Computed values

TaNb6Pd [I4/mmm] by HSE06 → density of states within about 0.2 eV of the Fermi level 0.603 states/eV per atom, shear modulus (Hill average) 60.58 GPa, Young's modulus (Hill average) 164.4 GPa, elastic constant C11 273.7 GPa, elastic constant C12 147.8 GPa, elastic constant C13 150.7 GPa
MgLaGa2 [P4/mmm] by rev-vdW-DF2 → density of states within about 0.2 eV of the Fermi level 0.481 states/eV per atom